Calculated properties

According to PET-OMat-S (machine-learned potential), GaVMoC in P3̄m1 has a minimum optical phonon frequency ω_min at the Γ point (imaginary modes negative) of 89.01 cm^-1.

At the revTPSS level, Ga₂BN₃ in Imm2 (at a pressure of 2.5 GPa) shows a mean atomic volume of 9.3 Å^3/atom.

According to SOGGA, ZnNa₄P₂ in R3̄m has a directional harmonic mean hole mass ⟨1/mh*⟩⁻¹ of 0.805 m_e.

According to r2SCAN+D3(BJ), ReTiV₂S₈ in Amm2 has an average DOS within approximately ±0.4 eV of the Fermi level of 0.450 states/eV per atom.

At the r2SCAN+SOC level, Al₂AgBa in R3̄m (at the lattice parameters of BaAgZn₂) shows an average DOS within approximately ±0.2 eV of the Fermi level of 0.787 states/eV per atom and a ⟨vF⟩ of 3.894 10⁵ m/s.

According to r2SCANh, BaHSeBr in P6₃mc has a computed energy gap of 4.11 eV.

At the r²SCAN level, Zn₃STe₂ in P1 shows an E_f of -0.49 eV/atom.

At the r2SCAN+rVV10 level, alpha-SnSe in Pnma (+2.25% shear strain between [100] and [001]) shows a directional harmonic mean hole mass ⟨1/mh*⟩⁻¹ of 0.308 m_e, an energy relative to the unstrained structure of 0.842 meV/atom and a τ_shear of 0.438 GPa. When unstrained SnSe (orthorhombic, distorted NaCl, Pnma) is measured, the hole mass is 0.15 m_e.

According to r²SCAN, Cu₂Ni in P3̄m1 has a mean atomic volume of 11.1 Å^3/atom.

According to PET-OMat-S (machine-learned potential), MoGd₂O₂ in I4/mmm has a mean atomic volume of 21.9 Å^3/atom.

At the HSE06 level, AgCdGaTe2Se in Cc shows a computed energy gap of 0.99 eV.

According to HSE06+D3, CBrN in Imm2 has a mean atomic volume of 25.7 Å^3/atom.

According to rVV10, FeTeMoO₆ in P2₁2₁2 (remark: not the ground state; without LO-TO splitting) has a highest-frequency Γ mode without LO–TO splitting of 912 cm^-1.

According to r²SCAN, MoTa₇ in I4/mmm has a mean atomic volume of 17.7 Å^3/atom.

At the HSE06 level, TlRhSe2 in R-3m shows a computed energy gap of 0.00 eV.

At the PBEsol level, WLi₂NaO₄ in I4̄2m shows an E_f of -1.96 eV/atom.